{"formula": "isolated Cu adatom at the A-type step (square microfacet) of Ni(111)", "xc": "transition-state theory on r²SCAN+rVV10 with RPBE's prefactor", "remark": "this method missed its lab check on barriers; only a scale, as the barrier is under 3 kT", "single-path rate of terrace migration by hopping at 100 °C [s⁻¹]": 1.2e+11, "single-path rate of terrace migration by hopping at 250 °C [s⁻¹]": 2.6e+11, "single-path rate of terrace migration by hopping at 400 °C [s⁻¹]": 3.9e+11}
{"formula": "single Ir adatom at a B-type step on Ir(111) with Ru in every other edge site", "xc": "transition-state theory on RPBE with PBEsol's prefactor", "remark": "the same calculation in r2SCAN+rVV10 missed its lab check on barriers; the added element's arrangement is assumed", "single-path rate of terrace migration by hopping at 25 °C [s⁻¹]": 310000, "single-path rate of terrace migration by hopping at 100 °C [s⁻¹]": 7.5e+06, "single-path rate of terrace migration by hopping at 250 °C [s⁻¹]": 2.9e+08, "single-path rate of terrace migration by hopping at 400 °C [s⁻¹]": 2.1e+09}
{"formula": "Au/Au(111), single adatom at a B-type step", "xc": "transition-state theory on PBEsol with r²SCAN+rVV10's prefactor", "remark": "the same calculation in r2SCAN+rVV10 missed its lab check on barriers; only a scale, as the barrier is under 3 kT", "single-path rate of terrace migration by hopping at 250 °C [s⁻¹]": 9.6e+10, "single-path rate of terrace migration by hopping at 400 °C [s⁻¹]": 1.7e+11}
{"formula": "a single Ti adatom at a close-packed step of Mo(110)", "xc": "transition-state theory on PBEsol with r²SCAN+rVV10's prefactor", "remark": "the same calculation in r2SCAN+rVV10 missed its lab check on barriers", "single-path rate of terrace migration by hopping at 25 °C [s⁻¹]": 1e+07, "single-path rate of terrace migration by hopping at 100 °C [s⁻¹]": 1.3e+08, "single-path rate of terrace migration by hopping at 250 °C [s⁻¹]": 2.4e+09, "single-path rate of terrace migration by hopping at 400 °C [s⁻¹]": 1.2e+10}
{"formula": "a single Ru adatom at a B step (with a triangular microfacet), with Si in every third site of its edge, of Ru(0001)", "xc": "transition-state theory on PBEsol", "remark": "the same calculation in r2SCAN+rVV10 missed its lab check on barriers; functionals disagree on its spin; the added element's arrangement is assumed", "single-path rate of terrace migration by hopping at 25 °C [s⁻¹]": 0.0065, "single-path rate of terrace migration by hopping at 100 °C [s⁻¹]": 5.9, "single-path rate of terrace migration by hopping at 250 °C [s⁻¹]": 14000, "single-path rate of terrace migration by hopping at 400 °C [s⁻¹]": 1e+06}
{"formula": "a single Cu adatom at a close-packed step of Cu(100)", "xc": "transition-state theory on RPBE with r²SCAN+rVV10's prefactor", "remark": "the same calculation in r2SCAN+rVV10 missed its lab check on barriers", "single-path rate of terrace migration by hopping at 25 °C [s⁻¹]": 12000, "single-path rate of terrace migration by hopping at 100 °C [s⁻¹]": 590000, "single-path rate of terrace migration by hopping at 250 °C [s⁻¹]": 5.2e+07, "single-path rate of terrace migration by hopping at 400 °C [s⁻¹]": 6.3e+08}
{"formula": "isolated Au adatom at the A-type step (square microfacet) of Al(111)", "xc": "transition-state theory on PBEsol with r²SCAN+rVV10's prefactor", "remark": "the same calculation in r2SCAN+rVV10 missed its lab check on barriers", "single-path rate of terrace migration by hopping at 25 °C [s⁻¹]": 2.6e+10, "single-path rate of terrace migration by hopping at 100 °C [s⁻¹]": 5.8e+10}